Computed values

[HSE06 on r2SCAN geometries] amorphous InGaZnO₄ with a low mass density of 4.75 g cm⁻³, O atom (bonded to 1 In, 1 Ga and 1 Zn; 3.21 Å from the defect) at an O vacancy holding two H (charge 0; as two H on metals; the missing O was bonded to 2 In and 1 Zn; nearest metals In at 2.1 Å, In at 2.5 Å, Zn at 2.5 Å, Zn at 2.6 Å and Zn at 3.7 Å) (remark: such values missed their lab check; a learned potential made the glass): electric quadrupole coupling constant C_Q of the O-17 nucleus = 5.84 MHz
[ωB97M-V//r2SCAN+rVV10] model SiOCH: methylated a-SiO₂, 2.8 Si-CH₃ nm⁻², 1.4 OH nm⁻², reaction O-H* + HfCl4 → O-HfCl3* + HCl at a full inhibitor layer of butylphosphonic acid (bound by BuPO3H2 + OH* → PC4H10O3* + H2O; 0.7 per nm²), A = 1.45 nm² per cell (remark: not checked against measurements; one patch of a glass that a learned potential made; the slab may have a lower form): ΔE‡ relative to the separated reactants = 0.27 eV, E_TS − E_IS, with the adsorbed state as initial state (IS) = 2.04 eV, inhibitor-induced shift in transition-state energy (inhibited minus uninhibited surface, each at its best site) = 0.49 eV, energy of the adsorbed products relative to the separated reactants = -0.13 eV, reaction energy to the fully separated products, referenced to the separated reactants = 0.22 eV